DFT results

[GGA-PBEsol] In3Al2P3As2 (R3m) (remark: doubtful): static dielectric constant κ = 13.4
[PET-OMat-S (machine-learned potential)] ZrTiBSe (R3m, rhombohedral): bulk modulus B = 130 GPa